Computed values

CsSc2ZrSbTe3 [R3m]
functional: DFT-r2SCAN
density: 5.61 g/cm3
cohesive energy of the solid: 4.17 eV/atom
N(EF): 0.286 per eV per atom

Tl4ZrO4 [P-1]
functional: DFT-r2SCAN
density: 8.15 g/cm3
decomposition energy (negative if stable): 110 meV per atom
cohesive energy of the solid: 4.40 eV/atom

NiGaF7 [P-1]
functional: r2SCAN+rVV10
density: 4.42 g/cm3
decomposition energy (negative if stable): 58 meV per atom
cohesive energy of the solid: 3.72 eV/atom

MnSc3Zr4N8 [C222]
functional: DFT-r2SCAN
density: 5.94 g/cm3
decomposition energy (negative if stable): 14 meV per atom
cohesive energy of the solid: 6.66 eV/atom
N(EF): 0.22 per eV per atom